First-principles data

Q: What does PBEsol+DMFT give for tetragonal intermetallic Zr₄NbGa₃ [I4/mmm, no. 139]?
A: The largest long-lived d-shell local moment in the paramagnetic state is 0.000 Bohr magnetons, the largest instantaneous d-shell magnetic moment is 1.660 Bohr magnetons and the m*/m_band is 1.010.

Q: What does PBEsol+DMFT give for inverse Heusler Fe₂CoGe?
A: The largest long-lived d-shell local moment in the paramagnetic state is 2.458 Bohr magnetons and the largest instantaneous d-shell magnetic moment is 2.683 Bohr magnetons.